| compound | symmetry | system | method | remark | result |
|---|---|---|---|---|---|
| amorphous form of InGaZnO₄ | - | O atom (bonded to 1 In and 2 Ga; 2.93 Å from the defect) at an O vacancy holding two H (charge +2; as one H on metal and a hydroxyl; the missing O was bonded to 3 In; nearest metals In at 2.0 Å, In at 2.1 Å, In at 2.3 Å, Zn at 3.1 Å and In at 3.2 Å) | HSE06 on r²SCAN geometries | such values missed their lab check; a learned potential made the glass | ¹⁷O quadrupole coupling constant (C_Q) 5.98 MHz |
| amorphous carbon-doped silicon oxide (SiCOH) with a methyl/Si molar ratio of one third (represented by Si₃₀C₁₀O₅₅H₃₀) | - | one N2 molecule, transition-state structure in one cell's limiting constriction, whose centre lies 0.53 Å from the nearest atom of the undistorted network, shortest contact 2.46 Å from guest N to host H | r²SCAN+rVV10 | the glass is a bond-switching model | harmonic vibrational frequency of the guest's highest mode with the glass atoms frozen 2490 1/cm; harmonic wavenumber ν̃ of the 2nd highest guest mode in a rigid glass matrix 210 1/cm; 3rd highest harmonic eigenfrequency of the guest with the glass immobilised 180 1/cm; 4th largest harmonic wavenumber of the guest species with the host immobilized 130 1/cm; 5th largest harmonic wavenumber of the guest species with the host immobilized 90 1/cm |
| the reaction CH3CHCHN(CH3)CH3* → N(CH3)2* + CH3CHCH* on Ni/Si-terminated NiSi(111) | - | - | harmonic transition-state theory on rev-vdW-DF2 | this method missed its lab check on barriers | 200 °C forward rate constant, log10(k/s⁻¹) 5.3; 300 °C forward rate constant, log10(k/s⁻¹) 6.9; 400 °C forward rate constant, log10(k/s⁻¹) 7.9; log10 of the reverse rate constant in s⁻¹ at 300 °C, per site at unit coverages -3.8; log10 of the reactive sticking coefficient at 300 °C 0.0 |
| Rh(111) with 1.0 F per nm² on its terrace | - | etch step *Rh + *F → RhF(g) (the Rh is an adatom, and takes F from the terrace), 0.99 nm² cell | rev-vdW-DF2//r²SCAN+rVV10 | not checked against measurements; its electronic state is in doubt; r2SCAN+rVV10's magnetism here may be an artefact; the open-shell product is less sure; the saddle may be that of another motion | effective barrier including desorption, defined as the largest rise from any state to a later state 3.97 eV |
| amorphous SiO2 with 4.1 OH per nm² | - | reaction O-H* + O-Hf(C5H5)(NMe2)2* → (O)2Hf(C5H5)(NMe2)* + HNMe2 (later ligand exchange; following O-H* + HfCp(NMe2)3 → O-Hf(C5H5)(NMe2)2* + HNMe2; the grafted Hf is bonded to one O of the surface), 1.45 nm² cell | transition-state theory on ωB97M-V//r²SCAN+rVV10 | r2SCAN+rVV10 missed its lab check on barriers; one patch of a glass that a learned potential made | lg(k/s⁻¹) at 100 °C 7.7; lg(k/s⁻¹) at 200 °C 8.7; lg(k/s⁻¹) at 300 °C 9.4; lg(k/s⁻¹) at 400 °C 9.9 |
| zinc-blende GeSi | - | Si-site In, ordered host, defect in charge state -1 | r²SCAN + T-matrix | not checked against measurements; the real, disordered material conducts heat much less well | resonance frequency for phonon scattering 2.0 THz |
| gas-phase dissociation EtNH2 → CH3CHNH2 + H | - | parent molecule: ethylamine | r²SCAN-D4//ωB97X-D3(BJ) | not checked against measurements | bond dissociation energy at 0 K 3.63 eV |
| Al₂O₃(0001) (α phase, clean surface) | - | C atom (in C2H6N; bonded to 3 H and N; one of 2 alike) of the adsorbed product of the step SiMe2(NMe2)2 → SiMe2(NMe2)* + NMe2*, 0.73 nm⁻² coverage | r²SCAN+rVV10 | the product may have lower forms | length of the shortest carbon–hydrogen bond 1.09 Å; length of the longest carbon–hydrogen bond 1.11 Å; C–N bond length 1.44 Å; height h above the top non-H atom of the adsorbate-free slab 3.0 Å |
| oxidative addition reaction Ru(CO)₃ + H₂O → RuH(OH)(CO)₃ in the gas phase | - | - | ωB97X-D3(BJ) | - | Hirshfeld stockholder charge of the first reactant's ruthenium atom 0.20 e; second reactant's reacting O–H bond length 0.96 Å; Mayer bond order of the second reactant's reacting oxygen–hydrogen bond 1.00; Hirshfeld charge at the O center of the second reactant -0.33 e |
| clean (110) surface of tungsten | - | reaction Ru(tmm)(CO)3 → C7H5O3Ru* + H* (by C-H scission; Ru(tmm)(CO)3 = tricarbonyl(trimethylenemethane)ruthenium) at a full inhibitor layer of ethanol (bound by EtOH → C2H5O* + ½ H2; 6.7 per nm²), A = 1.48 nm² per cell | r²SCAN+rVV10 | not checked against measurements; the inhibitors move aside, over an unknown barrier; the top may be a constrained point on the way into the layer | ΔE‡ relative to the separated reactants 3.36 eV; increase in TS energy caused by the inhibitor, relative to the uninhibited surface, each at its best site 9.14 eV |
| transformation of H₂O₂ plus GeHF₂(GeH₃) into H₂O plus GeHF₂(OGeH₃) under aqueous conditions | - | un-ionized molecules at 1 M in pure water, without explicit solvation | DLPNO-CCSD(T)/CBS//B3LYP-D4 plus ωB97M-V/SMD solvation | checked against only a few measurements | Δ_rG(25 °C) -376.0 kJ/mol |
| CH₄ adsorption on Si(100)-2×1 with a single Cl on each atom of every dimer | - | adsorbed without dissociation, 0.85/nm² | rev-vdW-DF2//r²SCAN+rVV10 | not checked against measurements | adsorption energy (negative if bound) -0.10 eV |
| Ru(0001) bearing 1.0 terrace Cl per nm² | - | etch step *Ru + *Cl → RuCl(g) (the Ru is an adatom, and takes Cl from the terrace), surface area of 1.01 nm² per cell | r²SCAN+rVV10 | a structure isn't fully relaxed | zero-point vibrational energy correction to the activation barrier -0.02 eV |
| HfO₂ (Pca2₁) doped with Ti at 6.25% of the cation sublattice | - | (001) film, -2% biaxial strain, Hf₃₀Ti₂O₆₄ SQS cell, homogeneous polarization switching with polar and spacer layers interchanged | DFT-r2SCAN | the same calculation in r2SCAN+rVV10 missed its lab check; real films switch at far lower fields | homogeneous-switching coercive field from the path's steepest slope, forward 19.8 MV/cm; theoretical intrinsic coercivity from the steepest slope of the polarization-reversal path, backward 20.0 MV/cm |
| In-Ga-Zn oxide (amorphous, 1:2:1 metal atomic ratio) | - | In atom (neighbours O at 2.11, 2.13, 2.17, 2.17, 2.23 and 2.36 Å; nearest metal Zn at 2.92 Å; 5.3 Å from the defect) at an O vacancy (charge +1; the missing O was bonded to 2 In and 1 Ga; nearest metals Ga at 1.9 Å, In at 2.2 Å, In at 2.3 Å, Zn at 2.9 Å and In at 3.7 Å) | DFT-r2SCAN | not checked against measurements; a learned potential made the glass; this method's Ga and In couplings were 30 to 70% too small in two measured radicals; the isotropic part lacks core polarization; this form is never the stable one in HSE06 | isotropic ¹¹⁵In HFCC 61.4 MHz; smallest-magnitude principal value of the ¹¹⁵In hyperfine tensor 58.8 MHz; principal ¹¹⁵In hyperfine coupling constant of intermediate magnitude 59.3 MHz; ¹¹⁵In hyperfine coupling tensor principal component (largest in magnitude) 66.3 MHz |
| wurtzite GaN with Sc on 45.8% of the cation sites | - | stress-free, one quasi-random Ga26Sc22N48 cell | r²SCAN+rVV10 | - | mean atomic charge of Ga from Bader analysis 1.64 e; mean atomic charge of Sc from Bader analysis 1.88 e; mean atomic charge of N from Bader analysis -1.75 e |
| the gas-phase reaction Y(nPr)3 → YH(nPr)2 + propene | - | - | PBE0-D3(BJ) | - | modulus of the imaginary harmonic frequency of the transition structure 310 1/cm; C-H distance of the breaking bond at the TS 2.034 Å; Y-C distance of the breaking bond at the TS 2.556 Å; r‡(Y···H), forming 2.032 Å |
| dissociation of adsorbed NbH₂ into NbH* and H* on Si-terminated NbSi₂(101̄2) | - | - | optB88-vdW//rev-vdW-DF2 | this method puts whole depositions too far uphill; the surface itself rearranges | surface reaction energy ΔE, each adsorbate in its own cell 0.05 eV |
| orthorhombic ruthenium diboride | - | a < c < b | r²SCAN + Boltzmann transport with electron-phonon scattering | this method missed its lab check on Hall coefficients for a constant mean free path | normal Hall coefficient at 295 K (low field along a, negative for n-type conduction) 3.33 ×10⁻¹⁰ m³/C; ordinary low-field Hall coefficient R_H for B ∥ b at 295 K (negative for electrons) 4.97 ×10⁻¹⁰ m³/C; ordinary weak-field Hall coefficient at 295 K with the field along the c axis (negative for electron-like carriers) 9.65 ×10⁻¹⁰ m³/C; directionally averaged low-field Hall coefficient R_0 at T = 295 K 5.98 ×10⁻¹⁰ m³/C; phonon-limited μ_H at 295 K (from directional averages) 21 cm2/V·s |
| calcium difluoride (CaF₂) | Fm3̄m | Mg interstitial | DD-RSH-CAM | the guest may have taken a host atom's site | nearest-neighbour Mg–F distance, charge state 0 1.99 Å |
| hafnium zirconate (HfZrO₄) | Pc | H–Y defect pair (Hᵢ–Y_Zr), polar orthorhombic phase, Hf and Zr in alternate (001) planes, charge 0, atom: O with 1 H at 0.98 Å, 2 Hf at 2.14 to 2.22 Å and 1 Y at 2.41 Å, 1.0 Å from the defect | HSE06 ΔSCF on r²SCAN geometries | such values missed their lab check | O 1s core-level shift relative to the same site in the perfect crystal 2.38 eV; O 1s core-level shift with respect to the site-averaged pristine bulk value 2.14 eV |
| aqueous conversion of [In(HPO4)(H2O)5]⁺ (octahedral, singlet, ligand bound by 1 phosphoryl O, protonated at phosphoryl O) to [In(HPO4)(H2O)4]⁺ (octahedral, singlet, ligand bound by 2 phosphoryl O, protonated at phosphoryl O) | - | balanced by liquid water; ligand, in any protonation state: phosphate | r²SCAN-D4/SMD//B3LYP-D4 with no outer waters | not checked against measurements | standard Gibbs free energy change at 25 °C 20.4 kJ/mol |
| the reactant complex of the gas-phase oxygen transfer Ru(PhEt) + N2O → RuO(PhEt) + N2 | - | triplet; PhEt: ethylbenzene | ωB97M-V//ωB97X-D3(BJ) (ωB97X-V for some structures) | not checked against measurements | enthalpy change from the free reactants at 298 K -80.2 kJ/mol |
| freestanding (1̄11)-oriented monoclinic HfO₂ (P21/c) thin film with a thickness of 5 cation layers | - | with 1 adsorbed HCl per face in a 44 Å² surface unit cell | PBEsol on r²SCAN+rVV10 geometries | not checked against measurements | E_surf (mean of both faces, relative to the crystal and free HCl at 0 K) 0.48 J/m²; formation energy relative to monoclinic P21/c bulk and gas-phase HCl at 0 K 130.3 meV per cation; energy of adsorption on the initially bare film, per HCl (negative when energetically favoured) -1.901 eV |
| interstitial H near the interface of amorphous ZrO2 on amorphous Al2O3 | - | 0.6 Å into the amorphous Al2O3 from interface 1, bonded to 1 O at charge +1, bonded to 1 Al + 1 Zr at charge -1 | DFT-HSE06 | one site in one model | net spin moment of the cell at charge -1 0.00 μB; shortest bond distance from the H atom, to a neighbouring Al, charge state -1 1.705 Å; IAO partial charge on H (charge state -1) -0.22 e |
| SiH₂I* → SiHI* + H* on the Mo/Si-terminated (110) surface of tetragonal MoSi₂ | - | - | r²SCAN+rVV10//rev-vdW-DF2 | the same calculation in rev-vdW-DF2 missed its lab check | reaction barrier measured from the adsorbed reactant 0.24 eV |
| aluminium (Al) | Fm3̄m | interstitial N at the 1/2⟨110⟩ edge dislocation, 1/2⟨110⟩(111) slip system, dislocation line along ⟨112⟩, one defect every 9.8 Å along the dislocation | DFT-PBEsol | - | d_NN(N) at the dislocation core 1.89 Å; Löwdin atomic charge of N at the dislocation core -0.91 e; distance from the dislocation core center to the most stable site 2.7 Å; excess Voronoi cell volume at its preferred segregation site in the solute-free core 5.7 % |
| aqueous cleavage of the Si-As bond of SiH2(OH)-AsH2 (a cluster model of arsenic-doped silicon) by HF | - | explicit solvation by 3 further H2O, 1 mol dm⁻³ etchant, by an associative mechanism | LC-ωPBE-D3(BJ)/SMD//B3LYP-D4 | this method missed its lab check; the change with temperature is unreliable | log10 of the per-bond transition state theory rate in s⁻¹ at 80 °C in 1 M etchant 3.4 |
| gaseous SiPh(OMe)3 | - | - | PBE0-D3(BJ) | - | dipole moment μ 0.94 D; energy of the highest-lying occupied molecular orbital -7.34 eV; calculated ΔE_HOMO-LUMO 6.70 eV; ZPVE 578.7 kJ/mol; absolute entropy at 298 K (standard state) 524 J/(mol K); ω of the strongest IR band (harmonic) 1147 1/cm |
| amorphous In2O3 | - | O atom (bonded to 4 In; 3.79 Å from the defect) (the higher in coupling of 2 such) at an O vacancy holding two H (charge 0; as two H on metals; the missing O was bonded to 4 In; nearest metals In at 2.0 Å, In at 2.2 Å, In at 2.3 Å, In at 2.6 Å and In at 3.7 Å) | HSE06 on r²SCAN geometries | such values missed their lab check; a learned potential made the glass; the sign means little, as η is near 1 | ¹⁷O quadrupole coupling constant (C_Q) -1.66 MHz |
| Pt(CH₃)(CO)(ads) → Pt(CH₃)(ads) + CO(ads) on PtSi(011) with Si termination, axes b < a < c | - | - | r²SCAN+rVV10//rev-vdW-DF2 | the same calculation in rev-vdW-DF2 missed its lab check; a pose with a barely broken bond is lower | reaction barrier measured from the adsorbed reactant 1.14 eV |
| sinoite (disilicon dinitride oxide) | - | Si-site Al, charge +1, spin 1, about C1 symmetry, nucleus: O with 2 Si at 1.61 to 1.64 Å, 2.71 Å from the atom with the most spin | DFT-HSE06 | - | isotropic hyperfine interaction with the oxygen-17 nucleus -1.83 MHz; ¹⁷O dipolar hyperfine coupling T (A∥ = a_iso + 2T) -2.95 MHz; eQV_zz/h at the ¹⁷O nucleus -5.36 MHz; electric field gradient asymmetry parameter 0.21; spin-up minus spin-down electron count in the atom's Voronoi cell 0.030 electrons; PAW-sphere s spin population of the atom 0.001 electrons |